Calculated properties

[r²SCAN] tricobalt tetrasulfide (Co₃S₄) (I4₁/amd, tetragonal), neutral oxygen interstitial, 28-atom cell: average DOS within approximately ±0.4 eV of the Fermi level = 0.530 states/eV per atom
[PBEsol] NiAs-type CuSn, neutral tin antisite on the copper site, 32-atom cell: average DOS within approximately ±0.4 eV of the Fermi level = 0.367 states/eV per atom
[PBE+D3(BJ)] Sb2AsS2 (C2/m): average DOS within approximately ±0.4 eV of the Fermi level = 0.048 states/eV per atom
[PBEsol] ordered Ta₀.₁₂₅Nb₀.₈₇₅N (Pmm2, orthorhombic): average DOS within approximately ±0.4 eV of the Fermi level = 0.205 states/eV per atom
[PBE] orthorhombic platinum silicide(010) surface, 5.5 Å film: average DOS within approximately ±0.4 eV of the Fermi level = 0.432 states/eV per atom
[rSCAN] CoNiSi4 (R-3m): average DOS within approximately ±0.4 eV of the Fermi level = 0.168 states/eV per atom
[r2SCAN+SOC] Zr2TaNb5N5 (Pmm2), Sn substituting for Nb (site 4 of 5), 1 in 10: average DOS within approximately ±0.4 eV of the Fermi level = 0.536 states/eV per atom
[LDA] TaTe₄W (P-6m2, hexagonal), antimony substituting for tellurium (next to 3 Ta), 25% Sb (remark: doubtful: the average over energy may be far from the value at the Fermi level itself, and can even change the other way): average DOS within approximately ±0.4 eV of the Fermi level = 0.454 states/eV per atom
[LDA] D023 hafnium trialuminide (I4/mmm, tetragonal), tantalum substituting for hafnium, 1 in 10: average DOS within approximately ±0.4 eV of the Fermi level = 0.282 states/eV per atom
[PBE] CHfOZr (R3m, rhombohedral): average DOS within approximately ±0.4 eV of the Fermi level = 0.286 states/eV per atom
[WC] CsCl-type InPd: average DOS within approximately ±0.4 eV of the Fermi level = 0.343 states/eV per atom
[PBEsol] C49 titanium disilicide, antimony substituting for silicon (12-fold site), 5% Sb: average DOS within approximately ±0.4 eV of the Fermi level = 0.342 states/eV per atom
[r²SCAN] GeIrLa (I4₁md, tetragonal), cadmium substituting for iridium, 1 in 10: average DOS within approximately ±0.4 eV of the Fermi level = 0.612 states/eV per atom
[PBEsol] C₃Ge₂Si₅ (Cm, monoclinic): average DOS within approximately ±0.4 eV of the Fermi level = 0.206 states/eV per atom
[WC] Co₅Pd (Cm, monoclinic), neutral cobalt vacancy defect (site 4 of 5), 36-atom cell: average DOS within approximately ±0.4 eV of the Fermi level = 0.972 states/eV per atom, electron spin polarization in an energy window around E_F = -65.39 %, total spin moment per cell = 51.38 μB, largest local spin magnetic moment μ_spin = 1.771 μB
[PBEsol] Re3As2S3 (P-62m): average DOS within approximately ±0.4 eV of the Fermi level = 0.635 states/eV per atom